Calculated properties

## InGaZnO4 with an amorphous structure, O atom (bonded to 2 In, 1 Ga and 1 Zn; 3.70 Å from the defect) at an O vacancy (charge +2; the missing O was bonded to 2 In and 1 Ga; nearest metals In at 2.3 Å, Ga at 2.9 Å, In at 3.0 Å, Ga at 3.7 Å and Ga at 3.8 Å)
LAK on r2SCAN geometries results
remark: such values missed their lab check; a learned potential made the glass; the sign means little, as η is near 1
quadrupole coupling C_Q of ¹⁷O: 2.56 MHz